| Crystal | Space group | System | Functional | Result |
|---|---|---|---|---|
| L12 Pt3Ni | Pm-3m | -0.5% biaxial strain in the (001) plane | DFT-PBE | ρ 18.40 g/cm3; mean NN distance 2.729 Å; minimum first-shell distance around Ni 2.729 Å; longest Ni–neighbour distance in the first coordination sphere 2.744 Å; out-of-plane strain ε$_⊥$ for the (001) orientation 0.600 % |
| AlNbO4 | P-4m2 | - | DFT-PBEsol | ρ 5.227 g/cm3; mean NN distance 1.900 Å; a-axis lattice constant 3.377 Å; c-axis lattice parameter 5.124 Å; average distance from the Al site to its 4 nearest neighbors 1.901 Å |
| InNi2BiSb2 | R3m | - | DFT-PBE | ρ 8.452 g/cm3; mean NN distance 2.675 Å; a-axis lattice constant 4.311 Å; c-axis lattice parameter 25.08 Å; mean radius of the first coordination shell around the nickel site 2.748 Å |
| Al3B5P8 | Pmm2 | - | rev-vdW-DF2 | ρ 2.152 g/cm3; mean NN distance 1.944 Å; a-axis lattice constant 6.895 Å; b lattice parameter 6.975 Å; c-axis lattice parameter 6.141 Å; mean radius of the first coordination shell around the phosphorus site 1.917 Å |